- ThNi2 (Fd-3m), neutral B interstitial, 24-atom cell: DFT-r2SCAN electronic density of states near the Fermi level (within about 0.4 eV) 0.888 states/eV per atom
- TiWO4 (Pc): SCAN electronic density of states near the Fermi level (within about 0.4 eV) 0.469 states/eV per atom